Calculated properties

Calculations on WLi3O4 (P-1) with DFT-r2SCAN yield a ρ of 6.20 g/cc, an energy relative to competing phases of 43 meV/atom and an atomization energy per atom of 5.30 eV atom⁻¹.